Formula & System & Method & Remark & ΔE‡ relative to the separated reactants [eV] & Activation barrier relative to the adsorbed state [eV] & Transition-state destabilization by the inhibitor (positive if raised), inhibited minus uninhibited surface at their respective best sites [eV] & Adsorbed-product state energy with respect to the isolated reactants [eV] & Reaction energy to the fully separated products, referenced to the separated reactants [eV] \\
\hline
a-Al$_{2}$O$_{3}$ with a surface OH coverage of 7.2 per nm² & reaction O-H* + AlMe3 → O-AlMe2* + CH4 (AlMe3 = trimethylaluminium) at a full inhibitor layer of bis(dimethylamino)dimethylsilane (bound by SiMe2(NMe2)2 + H* → SiC4H12N* + C2H7N; 1.8 per nm²), 1.11 nm² supercell & optB88-vdW//r²SCAN+rVV10 & not checked against measurements; one patch of a glass that a learned potential made; the slab has a lower form & -0.60 & 1.10 & 0.88 & -2.66 & -2.38 \\